Within PBE+D3(BJ), a sheet of Y2Se3 in R-3m (1 layer) is found to have a CBM depth below vacuum of 4.65 eV.
Within r²SCAN, a thin (001)-oriented layer of silicon(IV) oxide (thickness ~8 Å, Hf replacing the outermost Si atoms) is found to have a CBM depth below vacuum of 1.25 eV.
The (110) surface of zinc-blende AlAs in F-43m (4.1 Å film) was studied in PET-OMat-S (machine-learned potential), where its E_surf equals 0.58 J m-2.
A 2D form of boron monophosphide in P6₃/mmc (3 layers thick) was studied in rev-vdW-DF2, where its cleavage energy equals 0.41 J m-2.
Within optB88-vdW, nitrogen-site phosphorus in BC₂N in P222₁ (-0.8% (010) epitaxial strain, dopant fraction 1/8) is found to have a calculated widest gap in the density of states around EF of 1.649 eV and a calculated E_gap (HOMO-LUMO) of 1.649 eV. Measurements on undoped BC2N (phase not stated) find a band gap of 2.0 eV.
Within MACE-MPA-0 (machine-learned potential), Al₃Au in Pm-3m is found to have an atomic volume of 16.2 Å3/atom.
Within PBE, the TiSiC₂(11-20) surface in R3m (8.0 Å thick layer) is found to have an ionization potential (IP) of 4.23 eV.
Within LDA, MgCd2PAs in P3m1 is found to have a calculated E_gap (HOMO-LUMO) of 0.059 eV.
the Ru₂Si(1 0 0) surface in Pnma (10.5 Å thick layer) was studied in PBEsol, where its density of states N(E) averaged over approximately EF ± 0.2 eV equals 0.856 states/eV per atom.
Within PBEsol, MgNiH₃ in Pm-3m is found to have an a-axis length of 3.311 Å, a mass per unit volume of 3.936 g/cm3, a mean nearest-neighbor separation of 1.793 Å and a mean Mg–neighbor distance (12 nearest neighbors) of 2.341 Å.
Within optB86b-vdW, aluminum-site zinc (site 2 of 3) in Ru₈CuAl₇ in I4/mmm (substitution level 1/14) is found to have a density of states N(E) averaged over approximately EF ± 0.4 eV of 0.865 states/eV per atom.
Within rev-vdW-DF2, a 2D form of TaMoS₄ in C2/m (1-layer) is found to have an electron work function of 6.13 eV.